Crystal; Space group; Case; Theory; Remark; Cell spin magnetic moment [Bohr magnetons]; Largest local spin magnetic moment μ_spin [Bohr magnetons]
Si5GeN8; Cc; Ga substituting for Si (site 2 of 5), 1 in 10; DFT (LDA); doubtful; 0.500; 0.230